Calculated properties

Br1 Te2 Th1 Tl1 (P2₁/m)
functional: HSE06 hybrid DFT
average volume per atom: 41 Å^3/atom

Ge2 Ta1 (P3₂12), lithium incorporated on the germanium sublattice, 1 in 18
functional: HSE03
density of states within about 0.4 eV of the Fermi energy: 0.254 states/eV per atom

Cu1 Nb2 Sb3 (P4̄m2)
functional: HSE06 hybrid DFT
density of states within about 0.4 eV of the Fermi energy: 0.425 states/eV per atom

Al5 Co4 Ir1 (Cmmm), (100) face, 8.1 Å film
functional: PET-OMat-S (machine-learned potential)
surface energy γ: 2.0 J m-2

SnSe3 (P21/m), (100) surface, 16.8 Å film
functional: r2SCAN meta-GGA
ionisation energy: 4.7 eV

Cu1 Gd1 O4 Y1 (Cmcm)
functional: HISS
net magnetization: 1.0 μB per atom

Cr2 O4 Ti1 (C2/c), neutral antisite titanium on the chromium sublattice, 28-atom cell
functional: r2SCAN meta-GGA
cell spin magnetic moment: 2 μ_B
maximum local spin moment: 3.096 μ_B

Cs1 F6 Rb1 Te1 (P3), neutral fluorine monovacancy (4-fold site), 27-atom cell, from the pure elements
functional: HSE06 hybrid DFT
energy of formation: 4.0 eV

C1 Ir1 Pd1 Y2 (P4/mmm), lutetium incorporated on the yttrium sublattice, 1 in 12
functional: AM05
remark: doubtful: it includes the strain energy of another functional's geometry
substitution energy E_sub: 0.0 eV

Co5 Fe2 Ni4 Pt1 (P1̄)
functional: MACE-MPA-0 (machine-learned potential)
FePt₃Ni₂–FeCo₃Ni₂ mixing energy (P1̄ endmembers as reference): -3.935 meV per atom

Br4 Cd1 Mn1 (R3̄m), neutral hydrogen interstitial, 24-atom cell
functional: r2SCAN+rVV10
cell spin magnetic moment: 19 μ_B
maximum local spin moment: 4.529 μ_B

Mn1 Pt6 Rh1 (I4/mmm), silver incorporated on the rhodium sublattice, 1 in 4
functional: DFT (PBEsol)
remark: doubtful: the smearing may have much effect on the result
spin polarization around the Fermi energy: -0.49 %
cell spin magnetic moment: 1.045 μ_B

Al4 Ge2 La2 Ni1 (I4/mmm), (101) face, 16.6 Å film
functional: DFT (PBEsol)
surface energy γ: 1.2 J m-2

Pt4AgTe8 (I-4m2), P substituting for Te (4-fold site), 1 in 16
functional: MACE-MPA-0 (machine-learned potential)
substitution energy E_sub: 0.3 eV

Cd1 Cl2 S1 Sn1 (Cmcm), selenium incorporated on the chlorine sublattice, 1 in 12
functional: DFT-LDA
remark: doubtful: the moment doesn't fit the electron count, so bands are partly filled on this k-mesh
cell spin magnetic moment: 0.848 μ_B
maximum local spin moment: 0.270 μ_B

S3 Sr1 (Aea2), (010) face, 8.1 Å film
functional: r2SCAN meta-GGA
calculated energy gap: 1.8 eV

H1 I1 Te1 Zr1 (R3m)
functional: HSE06+D3(BJ)
calculated min. direct gap: 2.393 eV
hole effective mass (harmonic mean over directions): 0.602 m0

Ge1 Sb2 Se4 (R3m)
functional: r2SCAN+rVV10
calculated width of the largest electronic gap close to EF: 0.357 eV
calculated energy gap between occupied and unoccupied states: 0.357 eV

Mo1 Si2 Ta3 (Fmm2)
functional: WC
density of states within about 0.2 eV of the Fermi energy: 0.791 states/eV per atom

Mo3C2Si (P63/mmc), Re substituting for Mo (6-fold site), 1 in 24
functional: r2SCAN meta-GGA
density of states within about 0.4 eV of the Fermi energy: 0.660 states/eV per atom

SrMg2ScAu4 (R-3m), neutral Sr vacancy, 32-atom cell
functional: mBEEF
density of states within about 0.4 eV of the Fermi energy: 0.530 states/eV per atom

3R-TaSe₂, bismuth incorporated on the tantalum sublattice, 11.1% Bi
functional: DFT-LDA
density of states within about 0.4 eV of the Fermi energy: 0.582 states/eV per atom

C1 Hf2 Ni1 (Cmcm), (001) face, 6.7 Å film
functional: vdW-DF3-opt2
density of states within about 0.2 eV of the Fermi energy: 0.592 states/eV per atom

InNbO4 (P2/c), Si substituting for In, 1 in 4
functional: HSE12
calculated width of the largest electronic gap close to EF: 3.471 eV
calculated energy gap between occupied and unoccupied states: 1.430 eV
cell spin magnetic moment: 1 μ_B
maximum local spin moment: 0.498 μ_B

Ge1 Hf1 Ir1 (P6₃mc), neutral antisite hafnium on the germanium sublattice, 36-atom cell
functional: r2SCAN meta-GGA
average outward relaxation of the first-neighbor shell around the defect: 0.075 Å
max. displacement of host atoms: 0.240 Å

Pb3 Te1 Zr5 (P6₃/mcm), neutral zirconium monovacancy (7-fold site), 36-atom cell, from the pure elements
functional: DFT (PBEsol)
energy of formation: 1.4 eV

Ag1 Cs1 F6 Zr1 (P312), neutral hydrogen interstitial, 27-atom cell, from the pure elements
functional: r2SCAN meta-GGA
energy of formation: 1.6 eV

Ba1 P1 Pd1 (P2₁3), sulfur incorporated on the phosphorus sublattice, 1 in 16
functional: HSE03
density of states within about 0.4 eV of the Fermi energy: 0.363 states/eV per atom

Al5 Pt4 Rh1 (P4/m), (110) face, 19.1 Å film
functional: HSE06 hybrid DFT
density of states within about 0.2 eV of the Fermi energy: 0.279 states/eV per atom

Au6 Mn2 Pd3 (C2/m)
functional: r2SCAN meta-GGA
average volume per atom: 16 Å^3/atom

Al5 Cu1 Ni2 (R3m), (112̄0) face, 5.6 Å film
functional: HSE03
workfunction: 4.3 eV

BaCaZnIn (F-43m)
functional: r2SCAN+D3(BJ)
density of states within about 0.4 eV of the Fermi energy: 0.689 states/eV per atom